Simulation summary

| formula | symmetry | system | method | result |
|---|---|---|---|---|
| BaAu3Ga2 | P6/mmm | on the lattice of BaPd3Ga2 | PBEsol | mean nearest-neighbour (NN) spacing 2.699 Å; mean distance between the gold site and the 8 closest atoms 2.718 Å |
| Zn$_2$CdMgSe$_2$S$_2$ | C2, no. 5 | (001)-plane biaxial strain: -2.25%, cell clamped out of plane | HSE06 | mean nearest-neighbour (NN) spacing 2.392 Å; minimum first-shell coordination distance d$_{min}$ of Se 2.445 Å; maximum first-shell bond length around selenium 2.593 Å |
| Na$_2$RbP | R-3m, no. 166 | constrained to the RbNa$_2$As lattice | HSE06 | mean nearest-neighbour (NN) spacing 3.086 Å; mean distance between the phosphorus site and the 6 closest atoms 2.964 Å |
| SnSe2 | I-42d | -4.5% uniaxial strain along [110], other dimensions held | HSE06 | mean nearest-neighbour (NN) spacing 2.535 Å; minimum first-shell coordination distance d$_{min}$ of Se 2.535 Å; maximum first-shell bond length around selenium 2.537 Å |
| AlGa$_5$N$_6$ | Cmmm, no. 65 | (001)-plane biaxial strain: +2%, cell clamped out of plane | r2SCAN | mean nearest-neighbour (NN) spacing 2.092 Å; minimum first-shell coordination distance d$_{min}$ of Al 2.086 Å; maximum first-shell bond length around aluminum 2.136 Å |
| WC-type NbN | P-6m2 | -3% uniaxial strain along [11-20], other dimensions held | r2SCAN | mean nearest-neighbour (NN) spacing 2.204 Å; minimum first-shell coordination distance d$_{min}$ of Nb 2.204 Å; maximum first-shell bond length around niobium 2.226 Å |
| Ga$_2$PSb | I-42d, no. 122 | constrained to the In$_2$PSb lattice | r2SCAN | mean nearest-neighbour (NN) spacing 2.637 Å; mean distance between the gallium site and the 4 closest atoms 2.699 Å |
| IrCo$_2$Si$_3$ | P4/mmm, no. 123 | constrained to the Ru$_2$IrSi$_3$ lattice | r2SCAN | mean nearest-neighbour (NN) spacing 2.521 Å; mean distance between the cobalt site and the 8 closest atoms 2.506 Å |
| Hg2Zn3STe4 | R3m | on the lattice of Cd2Zn3STe4 | r2SCAN | mean nearest-neighbour (NN) spacing 2.598 Å; mean distance between the mercury site and the 4 closest atoms 2.786 Å |
| Sn4SSe2Te | C2/m | on the lattice of Pb4SSe2Te | r2SCAN | mean nearest-neighbour (NN) spacing 2.996 Å; mean distance between the tin site and the 6 closest atoms 3.111 Å |
| V$_6$N | P-31m, no. 162 | constrained to the Ti$_6$N lattice | r2SCAN | mean nearest-neighbour (NN) spacing 2.019 Å; mean first-shell distance at the V site 2.019 Å |
| Ca$_2$Ba$_2$SiGeSe$_8$ | Pm, no. 6 | constrained to the Ba$_2$Ca$_2$SiGeS$_8$ lattice | HSE06 | mean nearest-neighbour (NN) spacing 2.477 Å; mean first-shell distance at the Se site 2.276 Å |
| Ge$_3$Te$_4$ | R-3m, no. 166 | constrained to the Sn$_3$Te$_4$ lattice | r2SCAN+rVV10 | mean nearest-neighbour (NN) spacing 2.875 Å; mean distance between the germanium site and the 6 closest atoms 2.963 Å |
| InPdZrLi | F-43m, no. 216 | constrained to the LiTiPdIn lattice | r2SCAN | mean nearest-neighbour (NN) spacing 2.743 Å; mean distance between the zirconium site and the 8 closest atoms 2.743 Å |
| Al$_6$Ga$_3$ZrHf$_2$ | Fmmm, no. 69 | (001)-plane biaxial strain: +1.6%, cell clamped out of plane | r2SCAN | mean nearest-neighbour (NN) spacing 2.750 Å; minimum first-shell coordination distance d$_{min}$ of Al 2.749 Å; maximum first-shell bond length around aluminum 3.025 Å |
| Rb$_3$CsTeHI | Imm2, no. 44 | +4.5% shear, axes [100] and [010] | r2SCAN | mean nearest-neighbour (NN) spacing 3.208 Å; minimum first-shell coordination distance d$_{min}$ of Te 3.608 Å; maximum first-shell bond length around tellurium 4.076 Å |
| GaHg$_2$CuTe$_4$ | Cm, no. 8 | constrained to the CuHg$_2$InTe$_4$ lattice | r2SCAN | mean nearest-neighbour (NN) spacing 2.693 Å; mean distance between the gallium site and the 4 closest atoms 2.746 Å |
| InGa2AlAs4 | Pmm2 | +1.6% biaxial strain in the (001) plane, other dimensions held | HSE06 | mean nearest-neighbour (NN) spacing 2.515 Å; minimum first-shell coordination distance d$_{min}$ of As 2.490 Å; maximum first-shell bond length around arsenic 2.635 Å |
| Lu2CN2O2 | P63/mmc | on the lattice of Y2CN2O2 | r2SCAN | mean nearest-neighbour (NN) spacing 1.796 Å; mean distance between the lutetium site and the 7 closest atoms 2.379 Å |
| InAl$_2$Y$_6$Ag$_3$ | Immm, no. 71 | constrained to the Mg$_3$Y$_6$Al$_2$In lattice | r2SCAN | mean nearest-neighbour (NN) spacing 3.180 Å; mean distance between the silver site and the 8 closest atoms 3.212 Å |
| 1T-HfSe$_2$ | P-3m1, no. 164 | under uniaxial strain of +1% in the [0001] direction, other dimensions fixed | r2SCAN+D3(BJ) | mean nearest-neighbour (NN) spacing 2.663 Å; minimum first-shell coordination distance d$_{min}$ of Hf 2.663 Å; maximum first-shell bond length around hafnium 2.663 Å |
| Mo$_2$SnS$_5$Se | Cm, no. 8 | (001)-plane biaxial strain: -3%, cell clamped out of plane | r2SCAN+rVV10 | mean nearest-neighbour (NN) spacing 2.444 Å; minimum first-shell coordination distance d$_{min}$ of Mo 2.364 Å; maximum first-shell bond length around molybdenum 2.771 Å |
| Ru$_3$As$_7$P$_5$ | P1, no. 1 | under uniaxial strain of +3% in the [010] direction, other dimensions fixed | r2SCAN | mean nearest-neighbour (NN) spacing 2.327 Å; minimum first-shell coordination distance d$_{min}$ of P 2.301 Å; maximum first-shell bond length around phosphorus 2.459 Å |
| Al$_3$NiPt$_2$ | R3m, no. 160 | (11-20)-plane biaxial strain: +1%, cell clamped out of plane | r2SCAN | mean nearest-neighbour (NN) spacing 2.516 Å; minimum first-shell coordination distance d$_{min}$ of Pt 2.493 Å; maximum first-shell bond length around platinum 2.623 Å |